Simulation summary

## alpha-quartz SiO2 (P3221), As on Si's site next to a vacancy of Si
HSE results
remark: As_Si–v_Si(-5) can rearrange into a lower defect; the host may rearrange around As_Si–v_Si(-5); As_Si–v_Si(-5) may not be converged
net spin moment (charge -5): 0 μB

## ordered Mg₀.₅Hg₀.₂₅Zn₀.₂₅Se(102) surface (I-42m, #121), terminated by Mg₂HgZnSe₄ over Mg₂HgZnSe₄, from the bulk band edges
HSE results
ionization potential: 6.49 eV

## CuAuIn2S4 (Fmm2), F on S's site, site 8d at 0.22 0 0.86, in the growth that favours it most
r²SCAN with HSE06 band edges results
formation energy with Fermi level at valence band top (charge +1): -0.02 eV
formation energy with Fermi level at valence band top (charge -1): 3.05 eV

## UAl2 (Fd-3m), (100) surface, ending in half a plane of Al over U
r²SCAN results
surface energy: 1.55 J/m²